[r2SCAN+D3(BJ)] rock-salt magnesium selenide (Fm-3m), Bi-for-Se substitution (Bi_Se), 1 in 27: ΔE_sub = 4.31 eV
[DFT (LDA)] Cu2LaMg6 (P4/mmm), Mn-for-Cu substitution (Mn_Cu), 25% Mn: total magnetic moment per cell = 3.142 Bohr magnetons, maximum spin magnetic moment on a single atom = 3.297 Bohr magnetons
[DFT-PBEsol] K2Hg2AsSb (P3m1), (11-20) surface, 7.0 Å film: surface energy σ = 0.37 J/m^2
[WC] La6As3Bi2Sb (C2/m): DOS within ~0.4 eV of EF = 0.191 states/eV per atom
[DFT-HSE06] RuZr5 (C2/m): DOS within ~0.4 eV of EF = 0.839 states/eV per atom
[DFT-r2SCAN] ZnCdMg2Se4 (Cm), neutral Cd interstitial (Cd_i), 32-atom cell, from the pure elements: ΔEf = 2.41 eV
[DFT-r2SCAN] ScFeAl5 (P4/mmm), neutral Sc-on-Al antisite (12-fold site), 28-atom cell, from the pure elements: ΔEf = 1.27 eV
[DFT (LDA)] PtHf2S2Se4 (Cm) (remark: doubtful: it includes the strain energy of another functional's geometry): heat of formation = -1.11 eV atom⁻¹
[mBEEF] Mo2SSeTe2 (C2/m), ultrathin sheet, 2 layers: ionisation energy = 4.40 eV
[DFT (LDA)] WAs2 (C2/m), Se substituting for W, 1 in 12: DOS within ~0.4 eV of EF = 0.402 states/eV per atom
[DFT-r2SCAN] Pd2PtMg3 (P4/mmm): lattice parameter along the a axis = 3.018 Å, c lattice constant = 10.26 Å
[DFT-HSE06] Ni2ZrSi2 (I4/mmm), Pd-for-Zr substitution (Pd_Zr), 1 in 5: ΔE_sub = 3.00 eV
[DFT-HSE06] InAuBa2O4 (P4/mmm), Cd-for-In substitution (Cd_In), 1 in 4: theoretical energy gap between occupied and unoccupied states = 0.000 eV
[MACE-MPA-0 (machine-learned potential)] HfTi2SiO8 (Cmm2): cell volume per atom = 10.4 Å³ per atom
[DFT-HSE06] NbLaBa2O6 (C2/m), Cd-for-Nb substitution (Cd_Nb), 1 in 4: theoretical energy gap between occupied and unoccupied states = 0.000 eV
[DFT-r2SCAN] scheelite-type ScVO4 (I41/a), Cr substituting for V, 1 in 4: total magnetic moment per cell = 1 Bohr magnetons, maximum spin magnetic moment on a single atom = 0.840 Bohr magnetons